When FeIr3 (space group Cmmm) is calculated with r²SCAN, the volume is 13.8 Å³/atom. We ran r2SCAN+rVV10 on Bi1 P1 Si1 (space group Cc) and found that its volume is 24.9 Å³/atom. We ran r²SCAN on Cr2 Np1 Si2 (space group I4/mmm) and found that its volume is 17.0 Å³/atom. When Mn1 Sn3 Ti5 (space group P63/mcm) is calculated with r²SCAN, the volume is 17.9 Å³/atom.